DFT results

formula	symmetry	case	theory	remark	result
MgPtCuIn(1 1 0) surface	F-43m	6.7 Å thick film	HSEsol	-	N(E) within ~0.2 eV of EF 0.363 states/eV per atom
RbCN5O2	P1	sodium on the rubidium site (Na(Rb)), sublattice concentration 1/4	r2SCAN+D3(BJ)-ATM	doubtful: it includes the strain energy of another functional's geometry	substitution energy E_sub 0.7 eV
Ti5Co6Ni	Immm	-	HSE	-	N(E) within ~0.4 eV of EF 0.404 states/eV per atom
Zn3AsPO8	P1	-	r2SCAN+D3(BJ)	-	volume per atom 11 Å3/atom
La2Mn2O3Se2	I4/mmm	(100) surface, 8.1 Å film	GGA-PBEsol	not the ground state	N(E) within ~0.2 eV of EF 0.273 states/eV per atom; spin polarization near the Fermi level -53.33 %; largest single-site spin moment (m_max) 3.787 μB
SrSeO4(0 0 1) surface	I4_1/a	6.1 Å thick film	r²SCAN	-	surface energy 0.5 J/m2
Au2Ni3Sn2	R-3m	-	MACE-MPA-0 (machine-learned potential)	-	ΔHf -0.1 eV per atom
Ba2FeBiO6	Fm-3m	(110) surface, 5.8 Å film	GGA-PBEsol	not the ground state	magnetization M 0.3 Bohr magnetons per atom
ordered Si0.5Ge0.375Sn0.125	C2	lead on the tin site (Pb(Sn)), sublattice concentration 1/6	vdW-DF3-opt2	doubtful: it includes the strain energy of another functional's geometry	substitution energy E_sub 0.8 eV
RuIr3Si2	Pmc2_1	-	TM	-	N(E) within ~0.4 eV of EF 0.518 states/eV per atom
TaNiCu	P-6m2	(11-20) surface, 6.2 Å film	WC	-	work function φ 4.7 eV
ordered HfTa0.5Nb0.5Ge	Immm	zirconium on the hafnium site (Zr(Hf)), sublattice concentration 1/10	r2SCAN-L	doubtful: it includes the strain energy of another functional's geometry	substitution energy E_sub -0.3 eV
AgGaTe2	P21/c	(010) surface, 8.2 Å film	SOGGA	doubtful: it includes the strain energy of another functional's geometry	surface energy 0.3 J/m2
Ir6CoGa5(0 0 1) surface	Immm	6.4 Å thick film	DFT-LDA	-	spin polarization near the Fermi level -30.21 %
Na3Sr3P2Sb	P-62m	-	MACE-MPA-0+D3(BJ) (machine-learned potential)	-	volume per atom 26 Å3/atom
MgLaRhSi2(1 0 0) surface	I-4m2	4.1 Å thick film	r2SCAN+SOC	-	N(E) within ~0.2 eV of EF 0.626 states/eV per atom
TiSi4C5	Cm	phosphorus on the silicon site (P(Si)) (site 4 of 4), sublattice concentration 1/12	GGA-PBEsol	doubtful	net spin magnetic moment per cell 0.140 μB; largest single-site spin moment (m_max) 0.021 μB
PbMn2I6	C2/m	-	HSE06+D3	-	average interlayer distance d 7.133 angstrom
Pt4S4Se3Te	Pm	-	DFT-LDA	-	N(E) within ~0.4 eV of EF 0.227 states/eV per atom
ordered In0.8Ga0.2P0.6Sb0.4	I-4m2	neutral phosphorus vacancy (V(P)) (next to 2 Ga and 2 In), 30-atom host supercell	r²SCAN	-	average outward displacement of the defect's nearest neighbors -0.118 angstrom; greatest distance moved by any host atom 0.548 angstrom
BaH2TeO2F4(1 0 0) surface	Pmn2_1	4.1 Å thick film	PBEsol+D3(BJ)	-	CBM depth below vacuum 1.7 eV
AlSeO4F	P-1	neutral aluminum vacancy (V(Al)) (site 1 of 2), vs. pure elements, 28 atoms/cell	r²SCAN	-	energy of formation 15.4 eV
Nb2Mo3Si10	Fmmm	-	GGA-PBEsol	-	volume per atom 14 Å3/atom
Sr2FeAlO6	P4/mmm	neutral oxygen vacancy (V(O)) (next to 1 Al and 1 Fe), 40-atom host supercell	r²SCAN	doubtful	net spin magnetic moment per cell 14.26 μB
CuInSn	R-3m	-	GGA-PBEsol	-	compression modulus 73 GPa
PtCu3	Pm-3m	lead on the copper site (Pb(Cu)), sublattice concentration 1/24	HSE	-	substitution energy E_sub 0.0 eV
LiSnBr3(0 1 0) surface	P2_1/m	4.3 Å thick film	r²SCAN	-	surface energy 0.1 J/m2
Se8Te3O	C2	-	M06-2X	doubtful	threshold energy for strong absorption (10 per micrometer) 3.732 eV
Ag4Ni5	C2/m	-	GGA-PBEsol	-	calculated band-gap energy 0.0 eV
Zr3Ag	Pm-3n	-	r²SCAN	-	N(E) within ~0.4 eV of EF 1.078 states/eV per atom
ordered Sc0.25In0.5Al0.25N	P2/m	zinc on the aluminum site (Zn(Al)), sublattice concentration 1/4	HSE	doubtful: the moment doesn't fit the electron count, so bands are partly filled on this k-mesh	calculated largest energy gap near the Fermi level 1.922 eV; calculated HOMO-LUMO gap 0.000 eV; net spin magnetic moment per cell 0.500 μB; largest single-site spin moment (m_max) 0.094 μB
PtPdSi2	P2_1/m	-	r²SCAN	-	minimum nearest-neighbour distance 2.425 angstrom